DFT results

formula & case & functional & remark & energy to form charge state 0 from the neutral as-built site [eV] \\
\hline
normal Si–Si bond in the vicinity of the Si(001)-SiO2 interface (model no. 2) & 0.7 Å into the Si from interface 1, at a site bonded to 1 O + 3 Si, Fermi level at the VBM of Si & HISS & one site in one model; not checked against measurements & 0.00 \\